Calculated properties

crystal	space group	system	functional	remark	result
ordered Hf0.5Zr0.5O2	P21, #4	point defect Mg_Zr	r2SCAN with HSE06 band edges	further charges may be stable	zero phonon line (electron capture at charge 0) 4.34 eV; relaxation energy (electron capture at charge 0) 3.78 eV; mean phonon energy (electron capture at charge 0) 61 meV; lower bound on the Huang Rhys factor (electron capture at charge 0) 62.1; classical barrier to nonradiative capture (electron capture at charge 0) 0.02 eV
zinc-blende ZnSe	F-43m, #216	nearest-neighbor In_Zn–H_i pair	hybrid DFT (HSE06)	-	transition level above valence band (+2/0) 1.06 eV; transition level below conduction band (+2/0) 1.36 eV
w-aluminum nitride	-	nearest-neighbor Si_Al–N_i pair	hybrid DFT (HSE06)	the host may rearrange around Si_Al–N_i(-2); shallow levels aren't counted	lowest stable charge -2 e
LaTi0.125Y0.875O3	Pnma, #62	randomly substituted solid solution	r2SCAN+U	-	mean nearest neighbour distances (Ti–O) 2.11 Å; mean nearest neighbour distances (Y–O) 2.26 Å
Mg3ZnTe4	P-43m	Li on Mg's site	r2SCAN+rVV10 with HSE06 band edges	further charges may be stable	unpaired electrons (charge 0) 1; unpaired electrons (charge -1) 0.00
chalcopyrite zinc tin phosphide	-	point defect P_i, under the most favorable growth conditions for the defect	r2SCAN with HSE06 band edges	-	formation energy with Fermi level at valence band top (charge +3) 2.57 eV; formation energy with Fermi level at valence band top (charge +2) 2.46 eV; formation energy with Fermi level at valence band top (charge +1) 2.39 eV; formation energy with Fermi level at valence band top (charge 0) 3.05 eV; formation energy with Fermi level at valence band top (charge -1) 4.24 eV; formation energy with Fermi level at valence band top (charge -2) 6.36 eV
NbO (niobium monoxide)	Pm-3m, #221	dilute point defect Hf_Nb	DFT (r2SCAN)	-	heat of solution at saturation 1.39 eV; change of volume 2.3 Å³ per solute atom
AlTiN2	P4/mmm	dilute Bi solute	DFT (r2SCAN)	it replaces Al; with a chemical potential of -2.23 eV for the replaced atom	heat of solution from its element 5.64 eV
ZnAs2	P21/c	Te on As's site, site 4e at 0.39 0.58 0.72	r2SCAN with HSE06 band edges	-	zero phonon line (hole capture at charge 0) 0.56 eV; relaxation energy (hole capture at charge 0) 0.21 eV; mean phonon energy (hole capture at charge 0) 18 meV; lower bound on the Huang Rhys factor (hole capture at charge 0) 12.0; classical barrier to nonradiative capture (hole capture at charge 0) 0.14 eV; emission peak if radiative (hole capture at charge 0) 0.35 eV
V2CS2	P-3m1	-	r2SCAN+rVV10	-	layer strain when freed 0.0 %; layer spacing in the crystal 8.41 Å; shortest contact between layers 3.58 Å
NaNdO4Ti	P4/nmm, #129	point defect Na_Nd, under the most favorable growth conditions for the defect	r2SCAN with HSE06 band edges	The perfect crystal gains by a distortion that a defect or a carrier set off in another calculation, so it is probably unstable at 0 K, and these numbers are for the undistorted form	formation energy with Fermi level at valence band top (charge 0) 3.80 eV; formation energy with Fermi level at valence band top (charge -1) 4.05 eV; formation energy with Fermi level at valence band top (charge -2) 5.35 eV
AgIr(SO4)2	C2/m	interstitial Ir	r2SCAN with HSE06 band edges	further charges may be stable	zero phonon line (hole capture at charge -1) 3.01 eV; relaxation energy (hole capture at charge -1) 0.59 eV; mean phonon energy (hole capture at charge -1) 67 meV; classical barrier to nonradiative capture (hole capture at charge -1) 2.52 eV; emission peak if radiative (hole capture at charge -1) 2.43 eV; emission width at 300 K (hole capture at charge -1) 0.50 eV
alpha-beryllium oxide	-	nearest-neighbor F_O–V_O pair	PBE0	F_O–v_O(-2) has rearranged away from the named sites	binding energy (positive if they attract) (F_O(-1) + v_O(-1) → F_O–v_O(-2)) 1.46 eV
S2Sc2Se	Immm, #71	point defect V_Se^{×}, selenium-rich environment	DFT (r2SCAN)	-	formation energy 4.05 eV
Mg3ZnSe4	P-43m	(100) surface, ending in half a plane of Mg over 2 Se, from the bulk band edges	hybrid DFT (HSE06)	-	ionization energy 6.36 eV
alpha-Al2O3	R-3c	Ge on Al's site next to Zn on Al's site	hybrid DFT (HSE06)	shallow levels aren't counted	highest stable charge 2 e
CaAl2Si2-type As2BaCd2	-	point defect In_Cd	r2SCAN+rVV10 with HSE06 band edges	-	transition level above valence band (+1/0) 0.98 eV; transition level below conduction band (+1/0) 0.01 eV
K2NiF4-type dicalcium silicate	-	point defect As_Si, under the most favorable growth conditions for the defect	r2SCAN with HSE06 band edges	-	formation energy with Fermi level at valence band top (charge +1) -1.82 eV; formation energy with Fermi level at valence band top (charge 0) 2.45 eV; formation energy with Fermi level at valence band top (charge -1) 6.30 eV
As2CdF13H	P21/c, #14	electron self-trapping	DFT (r2SCAN)	-	trapping energy 1.56 eV; level below conduction band 4.37 eV; distortion energy 2.81 eV; hopping barrier 0.98 eV
MgAs4	P41212	Ge on As's site, site 8b at 0.07 0.68 0.8	DD-RSH-CAM	-	transition level above valence band (0/-1) 0.07 eV; transition level below conduction band (0/-1) 1.40 eV
Sr1.875Ca1.125SiO	Pnma	random alloy	r2SCAN+rVV10	-	formation energy -1.56 eV/atom
Ti2Pt2AlSb	I-42d	(112) surface, ending in 2 Ti over Pt, from the bulk band edges	hybrid DFT (HSE06)	-	electron affinity 2.71 eV
ordered In0.5Ga1.5O3	Cm, #8	point defect N_O, 2a site at (0.31, 0, 0.41)	r2SCAN with HSE06 band edges	The perfect crystal gains by a distortion that a defect or a carrier set off in another calculation, so it is probably unstable at 0 K, and these numbers are for the undistorted form	unpaired electrons (charge 0) 1; unpaired electrons (charge -1) 0.00
Ga4LaNaS8	Fddd, #70	point defect N_S, Wyckoff site 32h, x = 0.0, y = 0.34, z = 0.5	r2SCAN with HSE06 band edges	-	unpaired electrons (charge 0) 1; unpaired electrons (charge -1) 0.00